DFT results

The (10-10) face of Ti2SiN (space group P6_3/mmc, #194) was studied in PET-MAD, where its machine learning force field (MLFF) energy of nondissociative H2 adsorption at MLFF-relaxed geometries equals -0.30 eV.
Within DFT-r2SCAN, Sc4NiCd (space group F-43m, #216) (remark: the magnetic order is undecided) is found to have a highest magnetic moment on any atom of 0.19 μ_B, a magnetic polarization J of 0.10 T and a magnitude of the spin polarisation of the Fermi-level density of states of 20 %.
Within DFT-HSE06, In2GeTe (space group I-42d, #122) is found to have a net magnetization of 0.00 μB per atom.
Within r2SCAN+rVV10, In2SnSe4 (space group C2/m, #12) is found to have a ρ_calc of 5.85 g/cm3, an E_compound − E_competing phases of 38 meV/atom and an atomization energy per atom of 3.38 eV/atom.
Within r2SCAN+rVV10, BaBi2O6 (space group P-31m, #162) is found to have a computed E_g of 1.92 eV. When BaBi2O6 (P-31m) is measured, the optical gap is 1.93 eV (diffuse reflectance).
Ba8Ca8Mo7SeF56 (space group P1, #1) was studied in r2SCAN+U (remark: the magnetic order is undecided), where its highest magnetic moment on any atom equals 1.73 μ_B, its magnetic polarization J equals 0.21 T and its magnetic energy difference ΔE = E_other − E_FM (lowest-energy other order) equals 0.0 meV per magnetic atom.
Within r2SCAN+rVV10, CdInGeAs3 (space group Cm) is found to have a net magnetization of 0.00 μB per atom.
Within r2SCAN+rVV10, the (310) face of Sr2(CN2)F2 (space group Cmce, #64) is found to have an E_surf of 0.78 J m-2.
Within r2SCAN+rVV10, Sc3ZrN4 (space group Cmmm) (face: (2 0 1)) is found to have a surface energy of the most stable (201) termination of 1.68 J m-2 and a work function Φ of the (201) surface (lowest-energy termination) of 2.33 eV.
Mn2FeB2 (space group Cmmm, #65) was studied in DFT-r2SCAN, where its area-averaged γ of the equilibrium crystal shape (ECS) equals 2.64 J m-2, its Wulff area fraction of the main facet family equals 41 %, its particle flatness (Wulff model) equals 1.008, its elongation of the equilibrium crystal habit equals 1.01, its equilibrium crystal shape (ECS) sphericity Ψ equals 0.94 and its E_form (5 nm NP) equals -0.118 eV/atom.
Within r2SCAN+U, the (110) face of ludwigite Ni5SnO4(BO3)2 is found to have an E_surf of 1.20 J m-2.
calcium orthostannate (space group Pbam, #55) was studied in r2SCAN+rVV10, where its net magnetization equals 0.00 μB per atom.
The (113) face of ScNi2As2 (space group P4/nmm, #129) (slab: large) was studied in RPBE, where its chlorine adsorption energy calculated with the RPBE functional equals -1.55 eV.
Li2LaCu9 (space group R-3m, #166) was studied in DFT-r2SCAN, where its ρ_calc equals 6.93 g/cm3, its E_compound − E_competing phases equals 19 meV/atom, its atomization energy per atom equals 3.60 eV/atom and its density of states at the Fermi energy equals 0.40 per eV per atom.
Within r2SCANh, Al5Sb3Te3 (space group Pmm2, #25) is found to have a computed direct band gap of 1.73 eV, a computed band gap including spin-orbit coupling of 1.60 eV, a ρ_calc of 4.31 g/cm3 and an E_compound − E_competing phases of 11 meV/atom.
Within DFT-r2SCAN, Hf2AlGe3 (space group Amm2) is found to have a formation energy of -0.52 eV/atom.